* Ta3ZrW2 (P4/mmm), +3% uniaxial strain along [001]: vdW-DF3-opt1 (remark: without LO-TO splitting) highest zone-center phonon frequency 181 cm-1
* HfZrTa2N4 (Pmm2): GGA-PBEsol (remark: without LO-TO splitting) highest zone-center phonon frequency 660 cm-1
* Ba2TiGeO6 (Fm-3m): GGA-PBEsol (remark: without LO-TO splitting) highest zone-center phonon frequency 716 cm-1
* LiGaC (F-43m): PET-OMat-S+D3(BJ) (machine-learned potential) formation energy 0.03 eV/atom